{"formula": "Si dangling bond (backed by two N and one O) with added F near the interface of Si2N2O on Si(001)", "case": "3.4 Å into the a-Si₂N₂O from interface 2", "xc": "HSE06", "remark": "one site in one model; the site was built around H, so may be tight; a lower structure may be missing; not checked against measurements", "binding energy (positive if bound) relative to interstitial F 3.3 Å into the amorphous Si2N2O (Fermi level at the VBM of Si) [eV]": 1.89, "binding energy (positive if bound) relative to interstitial F 3.3 Å into the amorphous Si2N2O (Fermi level at mid-gap of Si) [eV]": 1.89, "binding energy (positive if bound) relative to interstitial F 3.3 Å into the amorphous Si2N2O (Fermi level at the CBM of Si) [eV]": 1.89}